Relaxed structures from a DFT study of AlI3 adsorbed on Al/Cu-terminated η2-CuAl(001) (axes b < c < a)

They can include metastable forms and reference structures, such as a clean host or a free molecule. Learned potentials proposed many of the starting structures, and made any amorphous part.

A slab (Al61Cu55I3), relaxed in rev-vdW-DF2 with the first 80 atoms held:
119
Lattice="11.861 0 0 -5.7262 10.3872 0 0 0 27.5" pbc="T T F"
Al 3.222 1.439 6
Cu 5.719 1.651 6.026
Al -0.295 3.516 6
Cu 2.202 3.728 6.026
Al 8.048 5.594 6
Cu -1.315 5.806 6.026
Al 4.531 7.671 6
Cu 7.028 7.883 6.026
Al 1.013 9.749 6
Cu 3.511 9.961 6.026
Al 8.217 1.863 6.053
Al 4.699 3.94 6.053
Al 1.182 6.018 6.053
Al -2.335 8.095 6.053
Al 6.008 10.173 6.053
Cu 1.074 1.818 7.314
Cu 9.417 3.895 7.314
Cu 5.9 5.973 7.314
Cu 2.382 8.05 7.314
Cu -1.135 10.128 7.314
Cu 10.333 1.429 7.399
Cu 6.815 3.507 7.399
Cu 3.298 5.584 7.399
Cu -0.219 7.662 7.399
Cu -3.737 9.739 7.399
Al 5.745 1.694 8.638
Al 2.228 3.772 8.638
Al -1.29 5.849 8.638
Al 7.054 7.926 8.638
Al 3.536 10.004 8.638
Al 2.954 0.985 8.86
Al -0.563 3.063 8.86
Al 7.78 5.14 8.86
Al 4.263 7.217 8.86
Al 0.745 9.295 8.86
Al 0.163 0.276 9.083
Al 8.507 2.353 9.083
Al 4.989 4.431 9.083
Al 1.472 6.508 9.083
Al -2.046 8.586 9.083
Cu 7.436 0.541 10.321
Cu 3.919 2.618 10.321
Cu 0.401 4.696 10.321
Cu -3.116 6.773 10.321
Cu 5.227 8.851 10.321
Cu 4.834 0.152 10.406
Cu 1.317 2.229 10.406
Cu -2.201 4.307 10.406
Cu 6.143 6.384 10.406
Cu 2.625 8.462 10.406
Al 9.552 0.107 11.668
Cu 0.189 0.319 11.694
Al 2.686 0.531 11.72
Al 6.035 2.185 11.668
Cu 8.532 2.397 11.694
Al -0.832 2.608 11.72
Al 2.517 4.262 11.668
Cu 5.015 4.474 11.694
Al 7.512 4.686 11.72
Al -1 6.34 11.668
Cu 1.497 6.551 11.694
Al 3.995 6.763 11.72
Al -4.518 8.417 11.668
Cu -2.02 8.629 11.694
Al 0.477 8.841 11.72
Cu 7.404 0.486 12.982
Cu 3.886 2.564 12.982
Cu 0.369 4.641 12.982
Cu -3.148 6.718 12.982
Cu 5.195 8.796 12.982
Cu 4.802 0.097 13.067
Cu 1.284 2.175 13.067
Cu -2.233 4.252 13.067
Cu 6.111 6.33 13.067
Cu 2.593 8.407 13.067
Al 0.214 0.362 14.305
Al 8.557 2.44 14.305
Al 5.04 4.517 14.305
Al 1.523 6.595 14.305
Al -1.995 8.672 14.305
Al 5.77 1.764 14.54
Al 2.268 3.845 14.53
Al -1.252 5.913 14.54
Al 7.099 7.997 14.53
Al 3.585 10.059 14.54
Al 2.96 1.04 14.736
Al 4.308 7.249 14.737
Al 0.772 9.339 14.748
Al -0.533 3.116 14.76
Al 7.813 5.193 14.759
Cu -0.297 7.531 16.041
Cu 7.695 0.98 16.13
Cu 10.247 1.293 16.074
Cu 6.737 3.366 16.073
Cu 3.208 5.454 16.073
Cu -3.808 9.598 16.073
Cu 4.194 3.054 16.179
Cu 0.665 5.149 16.198
Cu -2.847 7.223 16.198
Cu 5.476 9.302 16.18
Al 0.6 1 17.114
Al 8.927 3.066 17.144
Al 5.412 5.163 17.114
Al 1.897 7.266 17.148
Cu 3.069 1.139 17.227
Cu 4.342 7.393 17.227
Al -1.589 9.323 17.15
Cu 0.85 9.473 17.238
Cu -0.466 3.226 17.261
Al 2.016 3.385 17.307
Cu 7.876 5.304 17.261
Al -1.508 5.481 17.34
Al 6.817 7.555 17.307
Al 5.561 1.371 17.472
Al 3.342 9.687 17.473
Al 1.007 9.74 19.562
I 5.865 1.882 20.172
I 3.64 10.187 20.177
I -0.011 8.056 21.164

A slab (Al61Cu55I3), relaxed in rev-vdW-DF2 with the first 80 atoms held:
119
Lattice="11.861 0 0 -5.7262 10.3872 0 0 0 27.5" pbc="T T F"
Al 3.222 1.439 6
Cu 5.719 1.651 6.026
Al -0.295 3.516 6
Cu 2.202 3.728 6.026
Al 8.048 5.594 6
Cu -1.315 5.806 6.026
Al 4.531 7.671 6
Cu 7.028 7.883 6.026
Al 1.013 9.749 6
Cu 3.511 9.961 6.026
Al 8.217 1.863 6.053
Al 4.699 3.94 6.053
Al 1.182 6.018 6.053
Al -2.335 8.095 6.053
Al 6.008 10.173 6.053
Cu 1.074 1.818 7.314
Cu 9.417 3.895 7.314
Cu 5.9 5.973 7.314
Cu 2.382 8.05 7.314
Cu -1.135 10.128 7.314
Cu 10.333 1.429 7.399
Cu 6.815 3.507 7.399
Cu 3.298 5.584 7.399
Cu -0.219 7.662 7.399
Cu -3.737 9.739 7.399
Al 5.745 1.694 8.638
Al 2.228 3.772 8.638
Al -1.29 5.849 8.638
Al 7.054 7.926 8.638
Al 3.536 10.004 8.638
Al 2.954 0.985 8.86
Al -0.563 3.063 8.86
Al 7.78 5.14 8.86
Al 4.263 7.217 8.86
Al 0.745 9.295 8.86
Al 0.163 0.276 9.083
Al 8.507 2.353 9.083
Al 4.989 4.431 9.083
Al 1.472 6.508 9.083
Al -2.046 8.586 9.083
Cu 7.436 0.541 10.321
Cu 3.919 2.618 10.321
Cu 0.401 4.696 10.321
Cu -3.116 6.773 10.321
Cu 5.227 8.851 10.321
Cu 4.834 0.152 10.406
Cu 1.317 2.229 10.406
Cu -2.201 4.307 10.406
Cu 6.143 6.384 10.406
Cu 2.625 8.462 10.406
Al 9.552 0.107 11.668
Cu 0.189 0.319 11.694
Al 2.686 0.531 11.72
Al 6.035 2.185 11.668
Cu 8.532 2.397 11.694
Al -0.832 2.608 11.72
Al 2.517 4.262 11.668
Cu 5.015 4.474 11.694
Al 7.512 4.686 11.72
Al -1 6.34 11.668
Cu 1.497 6.551 11.694
Al 3.995 6.763 11.72
Al -4.518 8.417 11.668
Cu -2.02 8.629 11.694
Al 0.477 8.841 11.72
Cu 7.404 0.486 12.982
Cu 3.886 2.564 12.982
Cu 0.369 4.641 12.982
Cu -3.148 6.718 12.982
Cu 5.195 8.796 12.982
Cu 4.802 0.097 13.067
Cu 1.284 2.175 13.067
Cu -2.233 4.252 13.067
Cu 6.111 6.33 13.067
Cu 2.593 8.407 13.067
Al 0.214 0.362 14.305
Al 8.557 2.44 14.305
Al 5.04 4.517 14.305
Al 1.523 6.595 14.305
Al -1.995 8.672 14.305
Al 5.81 1.759 14.505
Al 2.253 3.86 14.505
Al -1.245 5.916 14.529
Al 7.095 7.995 14.528
Al 3.573 10.075 14.529
Al -0.532 3.108 14.747
Al 0.77 9.344 14.747
Al 2.979 1.027 14.756
Al 7.807 5.188 14.759
Al 4.292 7.264 14.759
Cu 10.278 1.272 16.076
Cu 4.164 3.034 16.099
Cu 6.723 3.358 16.082
Cu 3.213 5.431 16.082
Cu -0.33 7.537 16.076
Cu 5.483 9.273 16.149
Cu -3.821 9.595 16.068
Cu 7.695 0.978 16.183
Cu 0.66 5.133 16.182
Cu -2.869 7.201 16.151
Al 8.939 3.058 17.113
Al 1.881 7.226 17.113
Cu 3.034 1.12 17.245
Cu -0.461 3.196 17.238
Al 5.401 5.128 17.152
Cu 0.814 9.448 17.237
Al 5.473 1.262 17.27
Al 1.981 3.325 17.271
Cu 7.867 5.289 17.26
Al -1.518 5.458 17.308
Cu 4.352 7.365 17.26
Al 6.835 7.555 17.326
Al 3.306 9.616 17.308
Al 0.536 0.88 17.397
Al -1.696 9.203 17.401
Al 2.868 0.835 19.569
I 0.22 0.391 20.107
I -1.962 8.69 20.113
I 3.828 2.488 21.239

A slab (Al61Cu55I3), relaxed in rev-vdW-DF2 with the first 80 atoms held:
119
Lattice="11.861 0 0 -5.7262 10.3872 0 0 0 27.5" pbc="T T F"
Al 3.222 1.439 6
Cu 5.719 1.651 6.026
Al -0.295 3.516 6
Cu 2.202 3.728 6.026
Al 8.048 5.594 6
Cu -1.315 5.806 6.026
Al 4.531 7.671 6
Cu 7.028 7.883 6.026
Al 1.013 9.749 6
Cu 3.511 9.961 6.026
Al 8.217 1.863 6.053
Al 4.699 3.94 6.053
Al 1.182 6.018 6.053
Al -2.335 8.095 6.053
Al 6.008 10.173 6.053
Cu 1.074 1.818 7.314
Cu 9.417 3.895 7.314
Cu 5.9 5.973 7.314
Cu 2.382 8.05 7.314
Cu -1.135 10.128 7.314
Cu 10.333 1.429 7.399
Cu 6.815 3.507 7.399
Cu 3.298 5.584 7.399
Cu -0.219 7.662 7.399
Cu -3.737 9.739 7.399
Al 5.745 1.694 8.638
Al 2.228 3.772 8.638
Al -1.29 5.849 8.638
Al 7.054 7.926 8.638
Al 3.536 10.004 8.638
Al 2.954 0.985 8.86
Al -0.563 3.063 8.86
Al 7.78 5.14 8.86
Al 4.263 7.217 8.86
Al 0.745 9.295 8.86
Al 0.163 0.276 9.083
Al 8.507 2.353 9.083
Al 4.989 4.431 9.083
Al 1.472 6.508 9.083
Al -2.046 8.586 9.083
Cu 7.436 0.541 10.321
Cu 3.919 2.618 10.321
Cu 0.401 4.696 10.321
Cu -3.116 6.773 10.321
Cu 5.227 8.851 10.321
Cu 4.834 0.152 10.406
Cu 1.317 2.229 10.406
Cu -2.201 4.307 10.406
Cu 6.143 6.384 10.406
Cu 2.625 8.462 10.406
Al 9.552 0.107 11.668
Cu 0.189 0.319 11.694
Al 2.686 0.531 11.72
Al 6.035 2.185 11.668
Cu 8.532 2.397 11.694
Al -0.832 2.608 11.72
Al 2.517 4.262 11.668
Cu 5.015 4.474 11.694
Al 7.512 4.686 11.72
Al -1 6.34 11.668
Cu 1.497 6.551 11.694
Al 3.995 6.763 11.72
Al -4.518 8.417 11.668
Cu -2.02 8.629 11.694
Al 0.477 8.841 11.72
Cu 7.404 0.486 12.982
Cu 3.886 2.564 12.982
Cu 0.369 4.641 12.982
Cu -3.148 6.718 12.982
Cu 5.195 8.796 12.982
Cu 4.802 0.097 13.067
Cu 1.284 2.175 13.067
Cu -2.233 4.252 13.067
Cu 6.111 6.33 13.067
Cu 2.593 8.407 13.067
Al 0.214 0.362 14.305
Al 8.557 2.44 14.305
Al 5.04 4.517 14.305
Al 1.523 6.595 14.305
Al -1.995 8.672 14.305
Al 5.792 1.767 14.535
Al 2.273 3.834 14.529
Al -1.255 5.92 14.528
Al 7.122 8.001 14.497
Al 3.544 10.069 14.544
Al 4.294 7.235 14.711
Al 0.76 9.352 14.742
Al 2.984 1.039 14.766
Al -0.537 3.109 14.756
Al 7.805 5.19 14.751
Cu 10.25 1.281 16.081
Cu 6.709 3.385 16.09
Cu 0.658 5.121 16.143
Cu 3.216 5.433 16.058
Cu -0.275 7.512 16.066
Cu 5.459 9.284 16.094
Cu -3.825 9.593 16.084
Cu 7.718 0.978 16.205
Cu 4.178 3.057 16.188
Cu -2.855 7.215 16.186
Al 0.58 0.978 17.145
Al 8.923 3.077 17.117
Al -1.596 9.298 17.107
Cu 7.852 5.301 17.245
Cu 4.333 7.364 17.156
Al 6.771 7.503 17.239
Cu 0.879 9.434 17.231
Cu 3.05 1.134 17.268
Al 5.534 1.301 17.314
Cu -0.469 3.215 17.259
Al 2.007 3.401 17.327
Al -1.518 5.463 17.307
Al 1.852 7.145 17.344
Al 5.351 5.079 17.387
Al 3.349 9.632 17.466
Al 3.993 7.207 19.439
I 1.453 6.546 20.079
I 5.214 4.959 20.297
I 4.171 9.727 20.352

A slab (Al61Cu55I3), relaxed in rev-vdW-DF2 with the first 80 atoms held:
119
Lattice="11.861 0 0 -5.7262 10.3872 0 0 0 27.5" pbc="T T F"
Al 3.222 1.439 6
Cu 5.719 1.651 6.026
Al -0.295 3.516 6
Cu 2.202 3.728 6.026
Al 8.048 5.594 6
Cu -1.315 5.806 6.026
Al 4.531 7.671 6
Cu 7.028 7.883 6.026
Al 1.013 9.749 6
Cu 3.511 9.961 6.026
Al 8.217 1.863 6.053
Al 4.699 3.94 6.053
Al 1.182 6.018 6.053
Al -2.335 8.095 6.053
Al 6.008 10.173 6.053
Cu 1.074 1.818 7.314
Cu 9.417 3.895 7.314
Cu 5.9 5.973 7.314
Cu 2.382 8.05 7.314
Cu -1.135 10.128 7.314
Cu 10.333 1.429 7.399
Cu 6.815 3.507 7.399
Cu 3.298 5.584 7.399
Cu -0.219 7.662 7.399
Cu -3.737 9.739 7.399
Al 5.745 1.694 8.638
Al 2.228 3.772 8.638
Al -1.29 5.849 8.638
Al 7.054 7.926 8.638
Al 3.536 10.004 8.638
Al 2.954 0.985 8.86
Al -0.563 3.063 8.86
Al 7.78 5.14 8.86
Al 4.263 7.217 8.86
Al 0.745 9.295 8.86
Al 0.163 0.276 9.083
Al 8.507 2.353 9.083
Al 4.989 4.431 9.083
Al 1.472 6.508 9.083
Al -2.046 8.586 9.083
Cu 7.436 0.541 10.321
Cu 3.919 2.618 10.321
Cu 0.401 4.696 10.321
Cu -3.116 6.773 10.321
Cu 5.227 8.851 10.321
Cu 4.834 0.152 10.406
Cu 1.317 2.229 10.406
Cu -2.201 4.307 10.406
Cu 6.143 6.384 10.406
Cu 2.625 8.462 10.406
Al 9.552 0.107 11.668
Cu 0.189 0.319 11.694
Al 2.686 0.531 11.72
Al 6.035 2.185 11.668
Cu 8.532 2.397 11.694
Al -0.832 2.608 11.72
Al 2.517 4.262 11.668
Cu 5.015 4.474 11.694
Al 7.512 4.686 11.72
Al -1 6.34 11.668
Cu 1.497 6.551 11.694
Al 3.995 6.763 11.72
Al -4.518 8.417 11.668
Cu -2.02 8.629 11.694
Al 0.477 8.841 11.72
Cu 7.404 0.486 12.982
Cu 3.886 2.564 12.982
Cu 0.369 4.641 12.982
Cu -3.148 6.718 12.982
Cu 5.195 8.796 12.982
Cu 4.802 0.097 13.067
Cu 1.284 2.175 13.067
Cu -2.233 4.252 13.067
Cu 6.111 6.33 13.067
Cu 2.593 8.407 13.067
Al 0.214 0.362 14.305
Al 8.557 2.44 14.305
Al 5.04 4.517 14.305
Al 1.523 6.595 14.305
Al -1.995 8.672 14.305
Al 5.775 1.787 14.506
Al 2.272 3.842 14.531
Al -1.256 5.919 14.531
Al 7.094 7.997 14.53
Al 3.585 10.045 14.545
Al 4.305 7.244 14.731
Al 0.75 9.348 14.745
Al 2.987 1.039 14.757
Al -0.532 3.113 14.756
Al 7.813 5.189 14.763
Cu -0.278 7.51 16.048
Cu 7.702 0.958 16.105
Cu 10.244 1.291 16.067
Cu 6.729 3.362 16.087
Cu 3.183 5.465 16.082
Cu -3.812 9.598 16.072
Cu 4.177 3.062 16.189
Cu 0.652 5.132 16.157
Cu -2.855 7.215 16.194
Cu 5.471 9.305 16.186
Al 0.591 0.997 17.118
Al 8.921 3.058 17.147
Al 5.391 5.168 17.108
Cu 4.313 7.399 17.213
Al -1.606 9.282 17.154
Cu 0.843 9.447 17.225
Cu 3.06 1.133 17.257
Al 5.533 1.292 17.298
Cu -0.476 3.22 17.26
Al 1.999 3.392 17.315
Cu 7.863 5.299 17.263
Al -1.51 5.475 17.327
Al 6.8 7.551 17.302
Al 1.839 7.164 17.401
Al 3.317 9.659 17.468
Al 0.995 9.325 19.559
I 1.374 6.68 20.115
I 9.172 0.009 20.154
I -0.756 10.23 21.167

A slab (Al61Cu55I3), relaxed in rev-vdW-DF2 with the first 80 atoms held:
119
Lattice="11.861 0 0 -5.7262 10.3872 0 0 0 27.5" pbc="T T F"
Al 3.222 1.439 6
Cu 5.719 1.651 6.026
Al -0.295 3.516 6
Cu 2.202 3.728 6.026
Al 8.048 5.594 6
Cu -1.315 5.806 6.026
Al 4.531 7.671 6
Cu 7.028 7.883 6.026
Al 1.013 9.749 6
Cu 3.511 9.961 6.026
Al 8.217 1.863 6.053
Al 4.699 3.94 6.053
Al 1.182 6.018 6.053
Al -2.335 8.095 6.053
Al 6.008 10.173 6.053
Cu 1.074 1.818 7.314
Cu 9.417 3.895 7.314
Cu 5.9 5.973 7.314
Cu 2.382 8.05 7.314
Cu -1.135 10.128 7.314
Cu 10.333 1.429 7.399
Cu 6.815 3.507 7.399
Cu 3.298 5.584 7.399
Cu -0.219 7.662 7.399
Cu -3.737 9.739 7.399
Al 5.745 1.694 8.638
Al 2.228 3.772 8.638
Al -1.29 5.849 8.638
Al 7.054 7.926 8.638
Al 3.536 10.004 8.638
Al 2.954 0.985 8.86
Al -0.563 3.063 8.86
Al 7.78 5.14 8.86
Al 4.263 7.217 8.86
Al 0.745 9.295 8.86
Al 0.163 0.276 9.083
Al 8.507 2.353 9.083
Al 4.989 4.431 9.083
Al 1.472 6.508 9.083
Al -2.046 8.586 9.083
Cu 7.436 0.541 10.321
Cu 3.919 2.618 10.321
Cu 0.401 4.696 10.321
Cu -3.116 6.773 10.321
Cu 5.227 8.851 10.321
Cu 4.834 0.152 10.406
Cu 1.317 2.229 10.406
Cu -2.201 4.307 10.406
Cu 6.143 6.384 10.406
Cu 2.625 8.462 10.406
Al 9.552 0.107 11.668
Cu 0.189 0.319 11.694
Al 2.686 0.531 11.72
Al 6.035 2.185 11.668
Cu 8.532 2.397 11.694
Al -0.832 2.608 11.72
Al 2.517 4.262 11.668
Cu 5.015 4.474 11.694
Al 7.512 4.686 11.72
Al -1 6.34 11.668
Cu 1.497 6.551 11.694
Al 3.995 6.763 11.72
Al -4.518 8.417 11.668
Cu -2.02 8.629 11.694
Al 0.477 8.841 11.72
Cu 7.404 0.486 12.982
Cu 3.886 2.564 12.982
Cu 0.369 4.641 12.982
Cu -3.148 6.718 12.982
Cu 5.195 8.796 12.982
Cu 4.802 0.097 13.067
Cu 1.284 2.175 13.067
Cu -2.233 4.252 13.067
Cu 6.111 6.33 13.067
Cu 2.593 8.407 13.067
Al 0.214 0.362 14.305
Al 8.557 2.44 14.305
Al 5.04 4.517 14.305
Al 1.523 6.595 14.305
Al -1.995 8.672 14.305
Al 5.79 1.759 14.531
Al 2.269 3.845 14.531
Al -1.223 5.921 14.505
Al 7.066 7.989 14.545
Al 3.578 10.073 14.53
Al 7.824 5.17 14.746
Al 4.265 7.266 14.731
Al 2.983 1.036 14.755
Al -0.531 3.117 14.756
Al 0.772 9.347 14.763
Cu 10.244 1.295 16.073
Cu 6.71 3.383 16.05
Cu 3.25 5.425 16.083
Cu -2.88 7.206 16.104
Cu -0.305 7.516 16.088
Cu -3.816 9.593 16.067
Cu 7.695 0.982 16.192
Cu 4.179 3.047 16.157
Cu 0.665 5.135 16.188
Cu 5.506 9.282 16.183
Al 0.587 0.997 17.118
Al 1.923 7.215 17.109
Al -1.63 9.287 17.149
Al 8.903 3.073 17.155
Cu 7.865 5.298 17.228
Cu 4.396 7.349 17.212
Cu 3.049 1.136 17.26
Al 5.522 1.319 17.326
Cu -0.486 3.226 17.257
Al 2.004 3.386 17.314
Al -1.54 5.467 17.296
Cu 0.844 9.444 17.264
Al 3.329 9.6 17.301
Al 5.382 5.067 17.409
Al 6.856 7.566 17.467
Al 7.682 5.37 19.564
I 5.176 4.432 20.117
I -4.425 8.039 20.149
I 9.318 4.299 21.188
